{"formula": "monoclinic BiFe₂Sb₃F₁₆", "sg": "#8", "xc": "PET-OMat-S (machine-learned potential)", "B0 [GPa]": 32}
{"formula": "MgLa2N2", "sg": "I4/mmm", "xc": "PET-OMat-S (machine-learned potential)", "B0 [GPa]": 82}
{"formula": "orthorhombic ordered Sc₃Al₀.₅Ga₀.₅O", "sg": "#69", "xc": "HSE03", "B0 [GPa]": 98}
{"formula": "orthorhombic ordered Ba₀.₅Sr₀.₅CaCuN", "sg": "#38", "xc": "DFT-PBEsol", "B0 [GPa]": 46}